Computed values

compound  symmetry  case  functional  remark  result
amorphous In-Zn-O with In:Zn = 1:5  -  O atom (neighbours Zn at 1.93 Å (which has 4 O), Zn at 2.04 Å (4 O), Zn at 2.07 Å (4 O), In at 2.18 Å (5 O)), defect-free, quenched sample 3  r2SCAN ΔSCF  not checked against measurements; a learned potential made the glass  oxygen 1s core-level binding energy minus its mean value in the film without defects -0.41 eV
bilayer of WSSe (Se-W-S from the bottom) over WSSe (S-W-Se from the bottom) along the sliding path from AbA BcB to AbA CaC  -  under a vertical pressure of 1 GPa, sites lettered from the bottom, anions in capitals  HSE06-D3(BJ) on r2SCAN+rVV10 geometries  not checked against measurements  change in the electrostatic potential discontinuity, top-side minus bottom-side vacuum 89.9 mV; 2D ferroelectric polarization (half the magnitude of the out-of-plane dipole change per area on switching) 0.398 pC/m
SiH3N(CH3)2 adsorbed on CsCl-type RuSi(110), Ru/Si termination, Cl precoverage 7.2 nm⁻²  -  0.97 nm² cell  optB88-vdW//rev-vdW-DF2  the same calculation in rev-vdW-DF2 missed its lab check on clean surfaces; the surface itself rearranges; the layer rearranges into a higher form than its reference, and a lower one may exist; it may split as it lands  shift in adsorption energy vs. the clean surface (positive if weaker) 0.67 eV
amorphous In-Ga-O with In:Ga = 1:5  -  In atom (neighbours O at 2.11, 2.14, 2.14, 2.16, 2.17 and 2.35 Å; nearest metal Ga at 3.10 Å), defect-free, quenched sample 4  DFT (r2SCAN)  not checked against measurements; a learned potential made the glass  initial-state indium 1s core-electron binding energy minus its mean value in the film without defects -0.50 eV
monoclinic hafnia  -  vacant O site adjacent to Ca substituting for Hf, in its lowest form at each charge  DD-r2SCAN  the supercell may bias an open shell's anisotropy; not checked against measurements  change in formation energy per unit tensile biaxial strain in the (001) plane for charge state -1 with the Fermi level at the valence band maximum -94 meV/%; strain derivative of the defect formation energy under uniaxial tension along [100], charge state -1, Fermi level at the VBM -88 meV/%
GaAlSb2 (gallium aluminum antimonide)  P-4m2  Zn substituting for Ga, an ordered alloy  DD-RSH-CAM + a hydrogenic model with r2SCAN's band mass  spin-orbit coupling matters here, and is left out; this method missed its lab check  (0/-1) level relative to the valence band maximum 0.02 eV; (0/-1) level's depth below the conduction band minimum 1.14 eV
germanium  -  substitutional Pt dopant, at the measured lattice, charge -1, spin 1/2, about Cs symmetry, nucleus: Ge with 4 Ge at 2.45 Å, 6.26 Å from the atom with the most spin, mean of 2 alike  hybrid DFT (HSE06)  sensitive to the k-mesh; rough, as it's sensitive to the k-mesh; the isotropic part lacks core polarization  ⁷³Ge principal hyperfine coupling constant of smallest magnitude -5.46 MHz; ⁷³Ge principal hyperfine coupling constant of intermediate magnitude -5.55 MHz; principal ⁷³Ge HFCC of greatest magnitude -7.46 MHz
α-quartz germania  -  N substituting for O adjacent to Al substituting for Ge, charge +1, spin 1/2, about C1 symmetry, nucleus: O with 1 N at 1.33 Å and 1 Ge at 1.88 Å, part of the defect, 1.33 Å from the atom with the most spin  r2SCAN on HSE06 geometries  in a test radical the isotropic part was over 25% off the all-electron value  isotropic hyperfine interaction with the oxygen-17 nucleus -47.9 MHz; A_dip(¹⁷O) (A∥ = A_iso + 2A_dip) -50.8 MHz